Simulation summary

Crystal & Space group & Case & Theory & Result \\
\hline
Cd2SSe & I41/amd & (110) surface, 5.9 Å film & r2SCAN meta-GGA & mean distance to the nearest neighbour 2.706 Å; distance between the film's outermost nuclei 4.017 Å; shortest distance between two atoms 2.659 Å \\
SiS₂ & - & (010)-oriented film, thickness ≈ 12 Å, Se substituted for the outermost S & DFT (PBEsol) & mean distance to the nearest neighbour 2.117 Å; height between the outermost atoms 11.15 Å; distance from a replaced site to the nearest atom of the rest of the film 2.079 Å \\
Mg₂HgS₃(010) slab & Fdd2 & thickness t = 18.2 Å & HSE06 hybrid DFT & mean distance to the nearest neighbour 2.439 Å; distance between the film's outermost nuclei 16.39 Å; shortest distance between two atoms 2.364 Å \\
Co6Ni3Cu & Amm2 & (010) surface, 12.3 Å film & r2SCAN meta-GGA & mean distance to the nearest neighbour 2.417 Å; distance between the film's outermost nuclei 11.02 Å; shortest distance between two atoms 2.363 Å \\
Pt₅Pd₃(110) slab & P4/mmm & thickness t = 7.8 Å & r2SCAN meta-GGA & mean distance to the nearest neighbour 2.720 Å; distance between the film's outermost nuclei 5.984 Å; shortest distance between two atoms 2.676 Å \\
BiNbO₄(110) slab & Cmc2₁ & thickness t = 7.6 Å & r2SCAN meta-GGA & mean distance to the nearest neighbour 1.972 Å; distance between the film's outermost nuclei 7.228 Å; shortest distance between two atoms 1.748 Å \\
Cs₂AgCuBr₆(100) slab & I4/mmm & thickness t = 7.4 Å & HSE06 hybrid DFT & mean distance to the nearest neighbour 2.664 Å; distance between the film's outermost nuclei 6.983 Å; shortest distance between two atoms 2.325 Å \\
Au₅Zn₂Al₂(001) slab & C2/m & thickness t = 5.2 Å & r2SCAN meta-GGA & mean distance to the nearest neighbour 2.575 Å; distance between the film's outermost nuclei 3.128 Å; shortest distance between two atoms 2.523 Å \\